Computed values

formula & symmetry & method & remark & result \\
\hline
ScGeSbSe$_4$ & R3m & LDA & - & lowest optical-branch frequency at the BZ center (negative for an imaginary mode) 44.42 cm^-1 \\
RuPtRhAl$_3$ & Amm2 & PET-MAD-S 1.6 (machine-learned potential) & without LO-TO splitting & ω$_{max}$(Γ) 372 cm^-1 \\